Ba₂NbS₄ (I4/mmm) | r2SCAN+rVV10 (remark: metallic, and in good metals electrons carry most of the heat) | K/μ 1.99 | speed of sound (longitudinal) 5.02 km/s | transverse speed of sound 2.75 km/s | Debye sound velocity v_D 3.07 km/s | T_D 309 K | theoretical minimum κ_L 0.67 W/(m K)
BaSrCaAu2 (C2/m) | r2SCAN meta-GGA | VLT (10 nm film) 52 % | spectral width of the indefinite-permittivity range 0.00 eV | mean interband ε″ (800–2500 nm) 33
AlGePo (R3̄m) | r2SCAN+rVV10 | total DOS at the Fermi energy calculated with SOC 0.001 per eV per atom
Sc₂MnNi₃ (P6₃/mmc) | r2SCAN meta-GGA | shear modulus 64.3 GPa | tensile modulus 166 GPa | Poisson's coefficient ν 0.29 | crystal density 6.26 g/cm3 | bulk modulus 129 GPa | universal anisotropy factor A_U 0.44
Bi25TiO39 (P1) | r2SCAN+U | electron occupation of the 2p subshell per oxygen atom 4.8 | centroid of the occupied O 2p PDOS (E_F = 0) -5.18 eV
Nb₄ZnGa (P4/mcc) | r2SCAN meta-GGA | mean net atomic charge of Nb from Bader analysis 0.55 e | mean net atomic charge of Zn from Bader analysis -1.07 e | mean net atomic charge of Ga from Bader analysis -1.11 e
BaAgNpO₅ (C2/c) | r2SCAN shifted to the HSE06 gap + SOC | long-wavelength refractive index 2.15 | high-frequency dielectric constant 4.63 | n(589 nm) 2.37 | optical birefringence (λ → ∞) 0.079 | birefringence (λ = 589 nm) 0.183 | direct absorption onset at α = 1 μm⁻¹ 2.27 eV
CaBi₄Si₃O₁₃ (P6₃) | r2SCAN meta-GGA | K/μ 1.80 | speed of sound (longitudinal) 4.60 km/s | transverse speed of sound 2.60 km/s | Debye sound velocity v_D 2.89 km/s | T_D 361 K | theoretical minimum κ_L 0.96 W/(m K)
Na₆PbI₈ (Fm3̄m) | r2SCAN+rVV10 | electron occupation of the 6s subshell per lead atom 2.0 | occupied Pb 6s band center relative to the valence band maximum -6.66 eV | electron occupation of the 6p subshell per lead atom 1.6 | electron occupation of the 5p subshell per iodine atom 5.6 | occupied I 5p band center relative to the valence band maximum -1.38 eV
La4Co2Ag5 (P2/m) | r2SCAN meta-GGA | mean net atomic charge of La from Bader analysis 1.35 e | mean net atomic charge of Co from Bader analysis -0.84 e | mean net atomic charge of Ag from Bader analysis -0.75 e
HfZrPd2Cu2Al2 (P-4m2) | r2SCAN meta-GGA | minimum copper–aluminum bond distance d_min 2.71 Å | minimum hafnium–copper bond distance d_min 2.71 Å | minimum hafnium–palladium bond distance d_min 2.71 Å | minimum palladium–aluminum bond distance d_min 2.71 Å | minimum zirconium–palladium bond distance d_min 2.75 Å
Cs3CeF6 (Fm-3m) | r2SCAN+U | Ce magnetic moment 0.93 μB
Sr₂MgIr₃Sn₄ (P4̄m2) | r2SCAN meta-GGA | bare Drude plasma energy 3.95 eV | minimum Drude plasma frequency over polarization directions 2.65 eV | lowest bulk plasmon energy 13.40 eV | plasmonic figure of merit −ε′/ε″ at 633 nm 0.40 | absorptance averaged over the solar spectrum in the opaque limit 39 % | VLT (10 nm film) 40 %
Ta₂BC (Cmcm) | r2SCAN meta-GGA | electron occupation of the 5d subshell per tantalum atom 3.9 | centroid of the occupied Ta 5d PDOS (E_F = 0) -4.06 eV | electron occupation of the 2p subshell per boron atom 2.6 | centroid of the occupied B 2p PDOS (E_F = 0) -4.88 eV | electron occupation of the 2p subshell per carbon atom 3.3 | centroid of the occupied C 2p PDOS (E_F = 0) -5.07 eV
VFe₄Ga₃ (Fmmm) | r2SCAN meta-GGA | minimum iron–gallium bond distance d_min 2.52 Å | minimum vanadium–iron bond distance d_min 2.53 Å
FrTlTe₂ (I4/mcm) | r2SCAN+rVV10 | electron effective mass for density of states calculations 0.28 m_0 | effective density of states for electrons at T = 300 K 3.7e+18 cm⁻³ | energy distance from the lowest conduction band to the next 1.31 eV | m_h* 0.89 m_0 | hole density-of-states effective mass 1.5 m_0 | valence-band effective DOS at 300 K 4.5e+19 cm⁻³